Calculated properties

compound & symmetry & case & theory & remark & result \\
\hline
ScAl$_7$N$_8$ & #8 & Mo$_{Al}$, ordered compound, not a random alloy, Wyckoff site 2a, 4 × N at d$_{avg}$ = 1.91 Å & HSE06 hybrid DFT & less sure for a partly filled d or f shell; the host's gap may be too narrow & (3+/2+) CTL above the VBM 1.11 eV; (3+/2+) CTL below the CBM 4.27 eV; (2+/+) CTL above the VBM 1.86 eV; (2+/+) CTL below the CBM 3.51 eV; (+/0) CTL above the VBM 3.49 eV; (+/0) CTL below the CBM 1.89 eV \\
Lu$_5$Ni$_2$In$_4$ & #55 & DFT-r2SCAN optimised structure, c$_0$ < a$_0$ < b$_0$ & r2SCAN + Boltzmann transport with a constant relaxation time & this method missed its lab check on Hall coefficients for a constant mean free path; so anisotropic that a polycrystal's value can lie far from the mean & 295 K ordinary Hall coeff. (low field, B along a, − for electrons, + for holes) -1.77 ×10⁻¹⁰ m³/C; ordinary low-field Hall coefficient R$_H$ for B ∥ b at 295 K (negative for electrons) 2.24 ×10⁻¹⁰ m³/C; ordinary Hall coefficient R$_0$ in the low-field limit (T = 295 K, H ∥ c, negative for electrons) -0.778 ×10⁻¹⁰ m³/C; direction-averaged ordinary low-field Hall coefficient R$_H$ at 295 K (negative for electrons) -0.104 ×10⁻¹⁰ m³/C \\
Fe on S's site in free-standing monolayer 2H-WS2 & - & - & dielectric-dependent range-separated hybrid r2SCAN & such values missed their lab check & (+/0) CTL above the VBM 1.17 eV; (+/0) CTL below the CBM 1.75 eV; (+1/0) charge transition level relative to the vacuum level -5.26 eV; (0/-) CTL above the VBM 2.33 eV; (0/-) CTL below the CBM 0.60 eV; (0/-1) charge transition level relative to the vacuum level -4.10 eV \\
bare, unpassivated amorphous Al$_2$O$_3$ & - & surface Al atom (bonded to H and 3 O; level with the adsorbate-free surface's top heavy atom) beside reacted SiH4 (split into SiH3 (on O) and H (on Al)), areal coverage of 0.90 per square nanometer & r2SCAN ΔSCF on r2SCAN+rVV10 geometries & its lab check passed, but had no case like this; one small patch, and a learned potential made the glass; other products may be lower & ΔBE(Al 2p3/2) vs. the substrate peak -0.72 eV; initial-state contribution to the substrate-referenced aluminum 2p3/2 binding-energy shift -0.98 eV; final-state (screening) contribution to the Al 2p3/2 binding energy shift from the substrate line 0.26 eV \\
gas-phase dissociation SiCl3(Me-amd)⁺ → SiCl2(Me-amd)⁺ + Cl & - & Me-amd: N,N'-dimethylacetamidinato & ωB97M-V//ωB97X-D3(BJ) & not checked against measurements & dissociation energy D_0 0.97 eV \\
clean W(110) & - & reaction MoCp2H2 → C10H11Mo* + H* (by C-H scission; MoCp2H2 = bis(cyclopentadienyl)dihydridomolybdenum) at a full inhibitor layer of bis(dimethylamino)dimethylsilane (bound by SiMe2(NMe2)2 → SiC4H12N* + C2H6N*; 1.3 per nm²), surface cell area 1.48 nm² & r2SCAN+rVV10 & not checked against measurements; an unconfirmed saddle; other bonds change too; the inhibitors move aside, over an unknown barrier; the top may be a constrained point on the way into the layer & TS energy relative to separated reactants 0.18 eV; activation energy E$_a$ referenced to the adsorbed state 0.87 eV \\
SiICH$_2$CHCH$_2$(ads) on CoSi$_2$(111) with Si termination & - & - & r2SCAN+rVV10//rev-vdW-DF2 & the same calculation in rev-vdW-DF2 missed its lab check & ΔE$_f$ [CH$_4$(g)/SiH$_4$(g)/HI(g)/H$_2$(g) reference] 0.85 eV \\
one hydrogen atom at an oxygen vacancy site in amorphous InGaZnO$_4$ with a low density of 5.24 g/cm³ & - & mean over 5 sites with 1 In + 1 Ga + 1 Zn around the site, Fermi level at the conduction band minimum, against ½O2 and ½H2 & HSE06 hybrid DFT & a learned potential made the glass; not checked against measurements; some of its traps are shallow in r2SCAN, and may ionise in a larger cell & energy of formation for charge state -1 3.98 eV \\